r²SCAN+rVV10 run on ordered BiIn₂.₂₅Ga₀.₇₅S₆ [Pm] finished: electrons per atom (filled shells, Bi 6s) = 1.9, band centre from the valence band top (filled shells, Bi 6s) = -9.70 eV, electrons per atom (filled shells, Bi 6p) = 2.2, electrons per atom (filled shells, In 5s) = 0.9, band centre from the valence band top (filled shells, In 5s) = -5.81 eV, electrons per atom (filled shells, In 5p) = 1.6
DFT (r2SCAN) run on AgMgCr4Se8 [F-43m] (remark: metallic, and in good metals electrons carry most of the heat) finished: bulk over shear modulus = 4.20, longitudinal sound speed = 4.21 km/s, transverse sound speed = 1.79 km/s, mean sound speed = 2.03 km/s, Debye temperature = 216 K, minimum lattice thermal conductivity = 0.55 W/(m K)
r²SCAN+U run on SrAg₂NpCl₈ [P1̄] finished: formation energy = -1.75 eV/atom
DFT (r2SCAN) run on Mg₈Pt₂Bi₃ [Cmmm] (remark: elastically unstable) finished: elastic constant (C44) = 34.2 GPa, elastic constant (C55) = -2.5 GPa, elastic constant (C66) = 13.6 GPa
r²SCAN shifted to the HSE06 gap run on LaNdN₂ [R3̄m] (remark: 4f levels left out) finished: theoretical onset above band gap = 0.00 eV, onset of direct absorption at 10 per μm = 0.87 eV, direct absorption at 589 nm = 21 per μm, efficiency of an ideal solar cell 0.5 μm thick by direct absorption = 25.4 %
hybrid DFT (HSE06) run on Nd₂MgFeO₆ [P2₁/c] (remark: 4f levels left out) finished: theoretical least direct gap = 2.07 eV
DFT (r2SCAN) run on TiZnGaAl [Pmmm] finished: mean Bader charge (Ti) = 1.08 e, mean Bader charge (Zn) = -0.61 e, mean Bader charge (Ga) = -0.89 e, mean Bader charge (Al) = 0.42 e
DFT (r2SCAN) run on Cs₂ReF₇ [C2/c] finished: theoretical band gap = 2.15 eV
DFT (r2SCAN) run on KHf₄CN₄ [R3̄m] finished: volume = 13.1 Å³/atom
r²SCAN+rVV10 run on Hf2Te3Se [P-3m1] finished: interband ε2 (3 eV) = 5.0, interband ε2 (5 eV) = 10
DFT (r2SCAN) run on NbTe₃O₉ [Cc] finished: nearest neighbours (Nb–O) = 1.79 Å, nearest neighbours (Te–O) = 1.86 Å
DFT (r2SCAN) run on Ca4Au3Al [Pmm2] finished: volume = 25.9 Å³/atom
DFT (r2SCAN) run on Ti₂Ni₂PdPtAl₂ [P4̄m2] finished: volume = 13.9 Å³/atom
r²SCAN+rVV10 run on C₁₂H₁₄CuN₄O₅ [C2] finished: mean field temperature = 6.4 K, Curie Weiss temperature = -6.1 K, magnon bandwidth = 3.4 meV, fastest magnon speed = 3.3 km/s, slowest magnon speed = 0.28 km/s
DFT (r2SCAN) run on Cu₄Al [P2₁3] finished: shear modulus = 55.4 GPa, Young's modulus = 147 GPa, Poisson ratio = 0.33, density = 7.66 g/cm³, hydrostatic bulk modulus = 145 GPa, universal anisotropy index = 0.31
r²SCAN+rVV10 run on K₂ZnS₂ [Ibam] finished: electron mass (along c) = 0.29 m_e, electron mass (along a) = 0.31 m_e, electron mass (along b) = 0.34 m_e
r²SCAN+rVV10 run on BiIn₂AlS₆ [C2/c] finished: formation energy = -0.73 eV/atom
DFT (r2SCAN) run on HoAu2In [Fm-3m] finished: interband ε2 (0.5 eV) = 17, interband ε2 (0.75 eV) = 48, interband ε2 (1 eV) = 46, interband ε2 (1.25 eV) = 38, interband ε2 (1.5 eV) = 34, interband ε2 (2 eV) = 10
DFT (r2SCAN) run on CaCo4As2 [P42/mnm] finished: resistivity times mean free path along worst axis = 21.3 ×10⁻¹⁶ Ω m², spin polarisation of current = 48 %
r²SCAN+U run on Zn₂MnTaO₆ [P1] finished: electron effective mass = 1.20 m_e
r²SCAN+rVV10 run on BaBi₃ [Pm3̄m] finished: states at the Fermi level per eV per atom of its element (Ba 5d) = 0.26, states at the Fermi level per eV per atom of its element (Bi 6s) = 0.034, states at the Fermi level per eV per atom of its element (Bi 6p) = 0.54
DFT (r2SCAN) run on NaNpO₂(AsO₄) [P1̄] finished: energy above hull = 0.0 meV/atom, cohesive energy = 5.11 eV/atom, density = 5.07 g/cm³, formation energy with spin-orbit coupling = -2.312 eV/atom
DFT (r2SCAN) run on YNb₂O₅N [P1] finished: nearest neighbours (Nb–N) = 1.76 Å, nearest neighbours (Nb–O) = 1.82 Å, nearest neighbours (Y–O) = 2.29 Å
DFT (r2SCAN) run on HoIrSi₃ [I4mm] finished: plasma frequency = 4.20 eV, rms Fermi velocity = 6.84 ×10⁵ m/s, resistivity times mean free path = 20.1 ×10⁻¹⁶ Ω m², lowest plasma frequency = 4.19 eV, highest plasma frequency = 4.20 eV, resistivity times mean free path along best axis = 18.5 ×10⁻¹⁶ Ω m²
DFT (r2SCAN) run on double perovskite Sr₂InSbO₆ finished: electron mass (along b) = 0.35 m_e, electron mass (at 6° from the normal to the ab plane) = 0.39 m_e, electron mass (at 6° from a) = 0.41 m_e
DFT (r2SCAN) run on CaLaNiIr [Amm2] finished: nearest neighbours (Ni–Ir) = 2.43 Å, nearest neighbours (La–Ni) = 2.99 Å, nearest neighbours (Ca–Ir) = 3.01 Å
DFT (r2SCAN) run on Zr₄Ti₂Zn₃C₃ [C2/c] finished: mean Bader basin volume (Zr) = 14.5 Å³, mean Bader basin volume (Ti) = 9.9 Å³, mean Bader basin volume (Zn) = 22.4 Å³, mean Bader basin volume (C) = 14.1 Å³
r²SCAN+U run on NiCr₃P₆Te₂O₂₄ [P1] finished: hole mass (at 19° from the normal to the ab plane) = 14 m_e, hole mass (at 8° from [1−10]) = 39 m_e
DFT (r2SCAN) run on Cu4Ga3AlSe8 [P1] finished: field gradient Vzz (Al) = -0.105 ×10²¹ V/m², field gradient's asymmetry (Al) = 0.20, quadrupole coupling size (Al) = 0.371 MHz, highest NQR line (Al) = 0.111 MHz
DFT (r2SCAN) run on Ag₄ZnGa₃ [Immm] finished: mean Bader charge (Ag) = -0.14 e, mean Bader charge (Zn) = 0.18 e, mean Bader charge (Ga) = 0.12 e
DFT (r2SCAN) run on Hf6RhZn5 [Immm] finished: mean interband ε2 from 800 to 2500 nm = 40
DFT (r2SCAN) run on HoGa₆ [P4/nbm] finished: interband ε2 (0.5 eV) = 40, interband ε2 (0.75 eV) = 41, interband ε2 (1 eV) = 39, interband ε2 (1.25 eV) = 44, interband ε2 (1.5 eV) = 48, interband ε2 (2 eV) = 37